{"compound": "HgMgGe2As3P", "space_group": "P1, No. 1", "method": "PET-OMAD-S+D3(BJ) (machine-learned potential)", "softest optical mode frequency at q = 0 (negative if unstable) [cm⁻¹]": 32.10}
{"compound": "D019 Mn3Ge", "system": "+2.4% biaxial strain parallel to (11-20)", "method": "HSE06", "softest optical mode frequency at q = 0 (negative if unstable) [cm⁻¹]": 83.37}
{"compound": "In2O3", "space_group": "R3m, No. 160", "method": "r2SCAN", "softest optical mode frequency at q = 0 (negative if unstable) [cm⁻¹]": 93.85, "phonon thermal conductivity perpendicular to the c-axis at 300 K [W/(m K)]": 6.584, "experiment": "In2O3 (Ia-3): thermal conductivity = 10 W/(m K) (ceramic, 298 K, approximate value)"}
{"compound": "PbSi2CGe2", "space_group": "P3m1", "method": "PET-OMat-S (machine-learned potential)", "softest optical mode frequency at q = 0 (negative if unstable) [cm⁻¹]": 54.30}